First-principles data

## diamond-cubic germanium, iron interstitial, at the measured lattice, charge +1, spin 3/2, about C3v symmetry, nucleus: Ge with 4 Ge at 2.43 to 2.44 Å, 4.99 Å from the atom with the most spin
r²SCAN on HSE06 geometries results
net spin within the atom's Voronoi cell: 0.022 electrons

## an extra Ru atom in amorphous SnO2, charge +4, mean over cells
HSE06 on r²SCAN geometries results
remark: not checked against measurements; a learned potential made the glass; charge or spin leaves the guest in some cells; an electronic state is unsure; a saddle is unconfirmed; a lower path may be missing
migration energy barrier to a distance of 10 Å, referenced to the lowest site: 8.23 eV

## gallium zinc oxide (amorphous, 1 Ga per 2 Zn), Zn atom (bonded to 4 O; 2.17 Å from the defect) at an O vacancy (charge +2; the missing O was bonded to 1 Ga and 2 Zn; nearest metals Zn at 2.0 Å, Ga at 2.0 Å, Zn at 2.2 Å, Ga at 3.2 Å and Zn at 3.2 Å)
LAK on r²SCAN geometries results
remark: such values missed their lab check; a learned potential made the glass; includes a lasting rearrangement of the glass
electric quadrupole interaction constant C_Q(⁶⁷Zn): 19.7 MHz

## gaseous GeHMe2Cl, name: chlorodimethylgermane
binary-encounter-Bethe (BEB) theory on G0W0 levels//ωB97X-D3(BJ) results
remark: not checked against measurements
total ionization cross section at an incident electron energy of 100 eV: 13.1 Å²
total ionization cross section at an incident electron energy of 200 eV: 9.97 Å²
total ionization cross section at an incident electron energy of 500 eV: 5.67 Å²
total ionization cross section at an incident electron energy of 1000 eV: 3.39 Å²

## elementary step Al(CH₃)₂Cl* ⟶ Al(CH₃)Cl* + CH₃* on Al₃Ti(110) (Al termination) precovered with 3.6 N(CH₃)₂/nm², 1.4 nm² of surface per periodic cell
harmonic transition-state theory on optB88-vdW//rev-vdW-DF2 results
remark: the same calculation in rev-vdW-DF2 missed its lab check on clean surfaces' barriers; an adsorbed state may be short-lived; the layer rearranges into a higher form than its reference, and a lower one may exist; no saddle, as the path falls straight to the products; may be too fast, as any rise to the separated fragments isn't counted
lg(k_fwd/s⁻¹) at 200 °C: 7.4
lg(k_fwd/s⁻¹) at 300 °C: 7.9
lg(k_fwd/s⁻¹) at 400 °C: 8.3

## bixbyite yttrium sesquioxide, complex of silicon on the yttrium site and zirconium on the yttrium site, lowest-energy structure taken separately for each charge
DD-r²SCAN results
remark: not checked against measurements
lowest eigenvalue of the elastic dipole tensor in charge state 0 (positive for lattice expansion): -17.7 eV
intermediate principal elastic dipole component, charge 0 (sign convention: positive = expansive): -11.8 eV
elastic dipole tensor, max. principal value (q = 0, > 0 for expansion): 1.5 eV

## ordered Hf₀.₅Zr₀.₅O₂ [Pc, monoclinic], nitrogen on the oxygen site, at an O site coordinated by 2 Hf and 2 Zr (mean distance 2.19 Å), magnetic moment 0 μB in charge state +7 and 1 μB in charge state +6, metastable configuration in charge state +6
DFT-HSE06 results
remark: it has rearranged away from the named sites; one charge is never the lowest (negative U); an unsure charge correction; a lower structure may be missing; the host also self-traps holes; such energies were too low in their lab check
vertical optical emission energy, defect to valence band, charge +6 before capture: 2.59 eV

## adsorbate-free W(110), N atom (bonded to 2 C and Sn, and to W of the surface; one of 2 alike) of intact adsorbed Sn(NMe2)4, coverage = 0.88/nm2
r²SCAN+rVV10 results
remark: at best metastable, as a reacted form is lower
length of the shortest nitrogen–carbon bond: 1.45 Å
maximum bond distance r_max(N–C): 1.46 Å
length of the N–Sn bond: 2.28 Å
adsorbate–substrate bond distance d(N–W): 2.23 Å
height along the surface normal, measured from the adsorbate-free slab's topmost heavy atom: 2.3 Å

## glassy GeSe, reaction Ge-Ge + CH3OH → Ge-OCH3 + H-Ge of one molecule with one Ge-Ge bond, at one 2.55 Å bond selected for low transition-state energy, attacked Ge coordinated by 1 Se and 3 Ge, leaving Ge by 3 Se and 1 Ge, its other bonds at 110°, 110° and 127° to the breaking bond
PBE0-D3(BJ) on r²SCAN+rVV10 geometries results
remark: barely checked against measurements; a learned potential made the glass; other bonds change too; probably about 0.2 eV too low, to judge by coupled cluster on molecules; the highest of 2 saddles; a higher saddle may lie on the way
ETS (vs. free gas + empty glass): 1.17 eV
Ea (from the molecule's lowest state next to the bond): 0.58 eV

## cubic TaN(100), bare before modification, with each of 5.2 N per nm² replaced by 3 F, removal of one surface atom as NF3(g), simulation cell with a 0.77 nm² cross-section parallel to the surface
r²SCAN+rVV10 results
remark: not checked against measurements; a rebuilt layer, which a real surface needn't reach; an upper bound; its electronic state is in doubt; r2SCAN+rVV10's magnetism here may be an artefact; the slab may be too thin; the starting surface has a lower form
removal energy at the easiest site found, with any ligands taken from the surface: 16.87 eV

## amorphous In-Ga-Zn-O (In:Ga:Zn = 1:1:4), In atom (bonded to 5 O; 3.89 Å from the defect) at an O vacancy holding one H (charge -1; as H on metal; the missing O was bonded to 1 Ga and 2 Zn; nearest metals Ga at 1.6 Å, Zn at 1.7 Å, Zn at 2.3 Å, Zn at 3.1 Å and Zn at 3.2 Å)
DFT-r2SCAN results
remark: such values missed their lab check, which had only other elements; a learned potential made the glass; metals trap two of the electrons, and in HSE06 such forms are almost never as stable as charge +1
nuclear quadrupole interaction constant C_Q(¹¹⁵In): 207 MHz
electric field gradient asymmetry parameter: 0.75

## alpha-aluminum(III) oxide, complex of silicon on the aluminum site and yttrium on the aluminum site, charge 0, spin 1/2, about C3 symmetry, nucleus: Al with 6 O at 1.79 to 2.00 Å, 3.76 Å from the atom with the most spin, mean of 3 alike
PBEsol on HSE06 geometries results
remark: this charge is never the stable one
aluminum-27 nuclear quadrupole coupling eQV_zz/h: -5.22 MHz
net spin within the atom's Voronoi cell: 0.004 electrons

## fluorite calcium difluoride, lanthanum on the calcium site, overall spin moment 1 μB when the defect charge is 0, 0 μB when it is -1, metastable arrangement when it is -1
DFT-HSE06 results
remark: from an extrapolated curve; such values missed their lab check
E(q = -1, Req of q = 0) − E(q = -1, Req of q = -1): 1.13 eV
S (q = -1, from the q = 0 geometry): 26

## H_i near the a-Al₂O₃/a-Si₃N₄ interface, amorphous Al₂O₃ layer, 4.6 Å away from interface 1, bonded to 1 oxygen when the charge is +1 and to 1 aluminum when it is -1
DFT-HSE06 results
remark: one site in one model; a metastable level; the H stays a proton, with its electrons on the stack's own atoms; its depth differs with its charge; this method missed its lab check; includes rebonding
ΔQ (+1/0): 7.7 amu^½ Å

## wurtzite zinc monoxide, complex of copper on the zinc site and interstitial zinc, lowest-energy structure taken separately for each charge
DD-r²SCAN results
remark: not checked against measurements
relaxation volume ΔV_rel of the +1 charge state, Fermi energy at the valence band edge: 15.4 Å³
defect relaxation volume in charge state +1 at EF = E_CBM: 17.9 Å³
slope of defect formation energy vs. (001) biaxial tensile strain, charge state +1, Fermi level at VBM: -131 meV/%
rate of change of the formation energy with uniaxial-stress tensile strain along [100], q = +1, Fermi energy at the valence band edge, lowest value over orientations: -41 meV/%
max ∂E_form/∂ε for [100] uniaxial stress, tension positive, maximum taken over orientations, charge state q = +1, εF = VBM: -25 meV/%

## amorphous SiO2 with one OH group to six Si (modelled as Si36O75H6), reaction Si-O + CH3OH → Si-OCH3 + H-O of one molecule with one Si-O bond, at one 1.61 Å bond picked for a low product, with the attacked Si bonded to 4 O, and the leaving O to 2 Si at an angle of 141° to the bond
transition-state theory on r²SCAN+rVV10 results
remark: not checked against measurements; the glass is a bond-switching model; no tunnelling or back reaction
log10 of the pre-exponential factor in s⁻¹ at 25 °C, including the zero-point contribution: 14.8
log10(k/s⁻¹) at 400 °C, with the molecule already next to the bond: 7.5
log10 per-bond rate (s⁻¹, equilibrated with 1 bar of gas, 400 °C): 0.2
log10 of the pre-exponential factor in s⁻¹ at 400 °C, including the zero-point contribution: 13.8
log10(k/s⁻¹) at 900 °C, with the molecule already next to the bond: 9.9
log10 per-bond rate (s⁻¹, equilibrated with 1 bar of gas, 900 °C): 2.0

## anatase TiO₂ co-doped with 1 Ga and 1 Sb on Ti sites per 16 formula units, lowest-energy configuration found, zero stress, space group Pm
DD-PBE0 on r²SCAN+rVV10 geometries results
remark: not checked against measurements
computed band gap: 3.7 eV

## H in place of one Al atom 5.7 Å below the Al-terminated NiAl(100) surface, H sits at the side of the vacancy, whose formation is included
r²SCAN+rVV10 on rescaled rev-vdW-DF2 geometries results
remark: the same calculation in rev-vdW-DF2 missed its lab check on pure metals; the clean slab may be magnetic
substitutional formation energy of H on the Al site relative to ½ H₂(g) and bulk Al: 2.84 eV

## layer of atomic O on the Si-terminated C49-TiSi2(021) surface, axes a < c < b, 9.8 O atoms/nm²
RPBE on rescaled rev-vdW-DF2 geometries results
remark: the same calculation in rev-vdW-DF2 missed its lab check on pure metals; the real surface would probably be partly covered by its own adatoms; the layer reconstructs the surface, and other reconstructions may be lower
average O adsorption energy referenced to gaseous H₂O less H₂, negative if exothermic: -0.93 eV

## near-interface oxygen vacancy in a-ZrO₂/a-Al₂O₃, 0.1 Å into the amorphous Al2O3 from interface 1, total charge +2, reaction: H in the O vacancy + H on a nearby anion → the vacancy + H2
HISS results
remark: one path at one site in one model; the vacancy has moved by the end; may include a change elsewhere in the stack; not checked against measurements
back-reaction barrier, Eb,rev: 1.11 eV
reaction energy ΔEr (EFS − EIS): -0.69 eV

## amorphous In-Ga-Zn-O (In:Ga:Zn = 1:3:6), O atom (bonded to 1 Ga and 2 Zn; 2.89 Å from the defect) at interstitial H (charge -1; as H on metal; nearest metals Zn at 1.6 Å, Zn at 1.7 Å, Zn at 2.9 Å, Zn at 3.1 Å and Zn at 3.2 Å)
HSE06 on r²SCAN geometries results
remark: such values missed their lab check; a learned potential made the glass; usually not the lowest form at this charge; includes a lasting rearrangement of the glass
C_Q (e²qQ/h) of ¹⁷O: 4.68 MHz

## V_Ga near the HfO₂/GaN(0001) interface, 6.1 Å into the GaN from interface 1 (Ga-face (0001) GaN against HfO₂), site bonded to 4 N
DFT-HSE06 results
remark: one site in one model; this method missed its lab check
isotropic part of the 14N hyperfine tensor at the atom with the largest spin, charge state -2: 35.4 MHz

## 180° domain wall on the (213̄0) plane in wurtzite AgI, kinked IDB*, kink spacing 2½ cells, migrating by kink motion, +3% biaxial strain perpendicular to the polar axis
DFT-r2SCAN results
remark: not checked against measurements; the functionals may have ended in unlike forms of the wall
areal energy density of the domain wall: 29.1 mJ/m²

## cubic SrTiO₃ (Pm-3m) with a 12.5% Nb fraction on the Ti sublattice (2.1×10²¹ cm⁻³), regularly spaced neutral dopants, constrained to the pristine r2SCAN cell
DFT-r2SCAN results
remark: the same calculation in HSE06 missed its lab check; forms that distort the whole host were lower
SOC-induced change in the optical effective mass (undoped host, rigid-band approximation, same electron concentration): 0.0 %

## amorphous In-Ga-Zn oxide (In:Ga:Zn = 2:1:2), In atom (bonded to 5 O at 2.10 to 2.18 Å), defect-free, quenched sample 7
HSE06 on r²SCAN geometries results
remark: such values missed their lab check, which had only other elements; a learned potential made the glass
nuclear quadrupole interaction constant C_Q(¹¹⁵In): 167 MHz

## beta-gallium sesquioxide, strontium on the gallium site, charge +1, spin 1, on the Ga site with 6 O at a mean 2.00 Å, about Cs symmetry, nucleus: Ga with 6 O at 1.93 to 2.08 Å, 4.11 Å from the atom with the most spin, mean of 2 alike
r²SCAN on HSE06 geometries results
remark: a lower, rearranged state exists; the isotropic part lacks core polarization; in a test radical the isotropic part was over 25% off the all-electron value
⁶⁹Ga isotropic hyperfine coupling: -17.6 MHz
anisotropic part (A∥ − a_iso)/2 of the ⁶⁹Ga hyperfine interaction: 1.05 MHz

## reaction Al(CH3)(Cp)* → Al(Cp)* + CH3* on Al/Cu-terminated θ-CuAl2(101)
rev-vdW-DF2 results
remark: this method puts whole depositions too far uphill
ΔEr (each adsorbed species calculated separately): -0.11 eV

## rhodium aluminide (RhAl) [Pm3̄m, cubic], chromium on the aluminum site, chemical-potential range limited by precipitation of the pure elements or by vacancies forming spontaneously, without other compounds as competing phases
DFT-r2SCAN results
remark: not checked against measurements
solution energy of Cr under Rh-rich conditions, relative to bulk Cr: -0.27 eV
solution energy of Cr under Al-rich conditions, relative to bulk Cr: 1.51 eV

## NH₃-promoted aqueous-phase hydrolysis of the Si-Ge linkage in the SiH₂(OH)-GeH₃ cluster representing SiGe, 3 additional explicit water molecules, 1 M etchant, associative mechanism
ωB97M-V/SMD//B3LYP-D4 results
remark: this method missed its lab check
relative Gibbs energy of the post-reaction complex (25 °C, separated reactants as zero): -61.2 kJ/mol

## hexagonal lanthanum sesquioxide, complex of zirconium on the lanthanum site and an oxygen vacancy defect, lowest-energy structure taken separately for each charge
DFT-HSE06 results
remark: its two charges lie on unlike sites or axes; not checked against measurements
(+2/+1) double donor level above the valence band: 4.14 eV
shift per unit pressure of the (+2/+1) defect level measured from the valence band edge, ET − EV: 28 meV/GPa
pressure derivative of the (+2/+1) level depth below the conduction-band minimum: -23 meV/GPa

## a-SiO₂ (4.1 F/nm²), etch step (*O)3SiF + HCl(g) → (*O)2SiClF + *OH (HCl breaking the Si-O back bond), Si site with initial bond lengths Si-F 1.56 Å and Si-O 1.61, 1.62, 1.64 Å, breaking the 1.64 Å bond, 1.45 nm² cell
HSE06-D3(BJ)//r²SCAN+rVV10 with a CCSD(T) cluster correction results
remark: r2SCAN+rVV10 missed its lab check on barriers; one patch of a glass that a learned potential made; one site of one small amorphous model; the surface is metastable, as it has a lower form
Ea (from the adsorbed state): 1.75 eV
energy of the transition state with respect to the infinitely separated reactants: 1.45 eV
back-reaction barrier: 2.06 eV
ΔE‡_overall (maximum of Ej − Ei with state j after state i): 1.75 eV

## polar orthorhombic (Pca21) ZrO₂ with Al on 12.5% of the cation sites and compensating vacancies on 3.12% of the O sites, film orientation (111), +2% biaxial strain, single quasi-random Zr₂₈Al₄O₆₂ supercell, lowest unconstrained path located for switching 32 formula units
DFT (LDA) results
remark: not checked against measurements; the polar phase is strongly distorted
energy barrier to polarisation reversal, ΔEb: 55.5 meV per formula unit